Formula, Symmetry, System, Theory, Average electron effective mass [m0]
MgZnW₂O₈, P2, -1.2% uniaxial strain along [001], DFT (PBEsol), 1.58